Computed values

[r2SCAN] trigonal Al2ScYO6 [P-3m1]: harmonic average of the effective mass of holes over crystal directions = 1.191 mₑ